First-principles data

- monoclinic Cs$_{5}$PaS$_{5}$ (C2): r2SCAN+rVV10 NN Pa–S separation 2.57 Å, NN Cs–S separation 3.34 Å
- BaSn2Te4 (I422): r2SCAN+rVV10 450 nm reflectance 30 %, 550 nm reflectance 37 %, 633 nm reflectance 39 %, 650 nm reflectance 39 %